Compound	Space group	Case	Method	Remark	Result
adsorbed CH3CHC on ε-TaN(10-11) (N termination)	-	-	rev-vdW-DF2	this method missed its lab check	formation energy with CH4(g) and H2(g) as reference states 1.82 eV
cyclo[CCCHCHCH] adsorbed on Sc/Si-terminated ScSi(010) (axes c < a < b)	-	-	r²SCAN+rVV10//rev-vdW-DF2	the same calculation in rev-vdW-DF2 missed its lab check	formation energy with CH4(g) and H2(g) as reference states 6.02 eV
F_O in amorphous In-Ga-Zn-O (In:Ga:Zn = 2:1:3)	-	on the oxygen site formerly bound to gallium at 1.86 Å, zinc at 1.99 and 2.07 Å and indium at 2.24 Å, Fermi energy at the conduction band edge, with respect to ½F2 and ½O2	HSE	a learned potential made the glass; not checked against measurements; one site in one model	E^f (q = +1) -0.19 eV; E^f (q = -1) 1.03 eV
V_O near the a-HfO2/a-In3GaZn2O8 interface	-	0.1 Å from interface 2 in a-HfO2, coordinated by 2 Hf and 1 Zn, E_F at the a-In3GaZn2O8 VBM, chemical potential referenced to O2 molecules	r²SCAN	one site in one model; a nearby site is lower; a lower state of another sort isn't counted; a lower structure may be missing; not checked against measurements	defect formation energy E_f for q = +2 -0.31 eV
CHC(C)O_ads on molybdenum (111)	-	-	r²SCAN+rVV10//rev-vdW-DF2	the same calculation in rev-vdW-DF2 missed its lab check	formation energy taking CH4(g), H2O(g) and H2(g) as reference states 2.53 eV
Cl_O defect in a-In-Ga-O (In/Ga = 1/1)	-	O site with bonds to Ga (1.88, 1.90 Å) and In (2.18 Å) before defect formation, ε_F at the CBM, μ = ½E(Cl2) and ½E(O2)	DD-PBE0	a learned potential made the glass; not checked against measurements; one site in one model; may include the glass's own relaxation	E^f (q = +1) 2.80 eV; E^f (q = -1) 3.61 eV
CHCH2CHC_ads on rhodium (211)	-	-	rev-vdW-DF2	this method missed its lab check	formation energy with CH4(g) and H2(g) as reference states 3.32 eV
CH3C(C)CH adsorbed on Ir(111)	-	-	r²SCAN+rVV10//rev-vdW-DF2	the same calculation in rev-vdW-DF2 missed its lab check	formation energy with CH4(g) and H2(g) as reference states 3.47 eV
MoSi2	I4/mmm, tetragonal	neutral Mo vacancy (V_Mo), element-rich limits at μ_i = μ_i(pure element) or where a vacancy formation energy reaches zero, other compounds neglected	r²SCAN	not checked against measurements; may not be converged with the cell's size	E_f (Mo-rich) 3.99 eV; E_f (Si-rich) 2.58 eV
Ru(C2H4) adsorbed on Ru(0001)	-	-	RPBE//rev-vdW-DF2	the same calculation in rev-vdW-DF2 missed its lab check	formation energy referenced to solid Ru and gas-phase CH4 and H2 3.11 eV
Cl_O defect in melt-quenched amorphous InGaZnO4 (quench rate: 3 K/ps)	-	Fermi energy at the conduction band edge, ½Cl2 and ½O2 reference states, O site formerly bound to Ga (1.87 Å), Zn (2.06 Å), In (2.12 Å)	r²SCAN	a learned potential made the glass; not checked against measurements; one site in one model	E^f (q = +1) 0.81 eV
an O vacancy near the interface of amorphous Al2O3 on amorphous SiO2	-	0.5 Å into the amorphous Al2O3 from interface 2, at a site bonded to 3 Al, Fermi level at the VBM of amorphous Al2O3, against O2 molecules	HISS	one site in one model; includes a wider rearrangement of the stack; not converged with the cell's size; a lower structure may be missing; not checked against measurements	defect formation energy E_f for q = +2 -1.97 eV